Simulation summary

crystal; system; functional; remark; Zr 3d5/2 core-level shift with respect to the substrate line [eV]; Zr 3d5/2 XPS shift due to initial-state effects, measured from the substrate's own peak [eV]; Zr 3d5/2 XPS shift due to final-state effects, measured from the substrate's own peak [eV]
hydroxyl-covered monoclinic ZrO2(-111) with a bridging OH density of 4.5 × 10¹⁴ cm⁻²; "surface Zr atom (bonded to 6 O, and to O of the adsorbate; 1.8 Å below the adsorbate-free surface's top heavy atom) beside the adsorbed product of the step O-Zr(C5H5)(NMe2)2* + O3 → O-Zr(C5H5)(NMe2)(NMeCH2-OOOH)* (earlier: ZrCp(NMe2)3 binds at O-H and loses NMe2 as HNMe2), coverage 0.75 × 10¹⁴ cm⁻²"; r²SCAN ΔSCF on r²SCAN+rVV10 geometries; "its lab check passed, but had no case like this; the product may have lower forms; less sure for a transition metal in a compound"; 0.23; 0.21; 0.02